Simulation summary

According to PBE0-D3(BJ)//ωB97X-D3(BJ), the gas-phase protolysis InF3 + CH3OH → In(CH3O)F2 + HF has a molar reaction enthalpy ΔrH at T = 298 K of 22.3 kJ mol⁻¹. At the ωB97M-V/SMD//B3LYP-D4 with 12 explicit outer waters level, the displacement of H2O from [MoF4(H2O)2]⁻ by F⁻ to form [MoF5(H2O)]²⁻ in water (remark: this method missed its lab check; the method's mean absolute error on like measurements is 1.8 log units) shows a binding constant expressed as log10 K at 25 °C of -2.1 and a standard Gibbs free energy of reaction at 25 °C of 12.2 kJ mol⁻¹. At the r²SCAN-D4/SMD//B3LYP-D4 level, the aqueous cleavage of the B-O bond of B(OH)2-OPO(OH)2 (a cluster model of borophosphosilicate glass) by F⁻ (with 3 extra explicit water molecules and 1 M etchant, via an associative route) (remark: this method missed its lab check) shows a largest free energy barrier at 25 °C measured from the reactants or any preceding minimum of 33.7 kJ mol⁻¹ and a log10 of the reaction rate per bond in 1/s from the Eyring equation at 25 °C with 1 M etchant of 6.9. According to RPBE, Al_Lu–V_Lu defect complex in Al2Lu (Fd-3m) (remark: not checked against measurements) has a binding energy of the complex (positive if bound) for Lu vacancy and Al on Lu's site of -0.08 eV. According to DD-PBE0 on HSE06 geometries, interstitial O in HfO2 (Pca21) (charge +1, spin 1/2, about C1 symmetry, nucleus: Hf with 8 O at 2.04 to 2.30 Å, 2.19 Å from the atom with the most spin) (remark: this charge is never the stable one; the electron may be partly the host's own; the isotropic part lacks core polarization) has an A_iso(¹⁷⁷Hf) of -8.57 MHz and a ¹⁷⁷Hf anisotropic hyperfine parameter b (A∥ = a + 2b) of -0.30 MHz. At the PBEsol + Boltzmann transport with a constant mean free path level, Hf2GaSb3 (P-4m2) (r2SCAN-relaxed structure) (remark: the same calculation in r2SCAN missed its lab check; the mean Hall coefficient's sign depends on the scattering that is assumed; so anisotropic that a polycrystal's value can lie far from the mean) shows an ordinary Hall coefficient R0 at 295 K in a weak field parallel to a (negative for electron-like carriers) of 0.173 ×10⁻¹⁰ m³/C, a RH (ordinary, B → 0, B ∥ c, T = 295 K, negative if electron-like) of 2.22 ×10⁻¹⁰ m³/C and an ordinary ⟨RH⟩ (295 K, B → 0, orientation average) of 0.856 ×10⁻¹⁰ m³/C. At the r²SCAN level, a P–B defect pair (PSi–BSi) in alpha-quartz SiO2 (charge 0, atom: B with 3 O at 1.37 to 1.38 Å, part of the defect) shows a ground-state Bader charge of B of 2.41 e. According to CCSD(T)//PBE0-D3(BJ), the gas-phase reaction Mo2Cl8 → 2 MoCl4 (remark: not checked against measurements; a ground state's spin is unsure) has a heat of dissociation at 298 K of 54.6 kJ mol⁻¹.